Simulation summary

Q: What does HSE06 give for a substitutional Os impurity at the Hf site (OsHf) in baddeleyite-type HfO2 (charge 0, spin 1, about C1 symmetry, nucleus: O with 3 Hf at 2.07 to 2.13 Å, 2.71 Å from the atom with the most spin)?
A: The PAW-sphere p spin population of the atom is 0.033 electrons.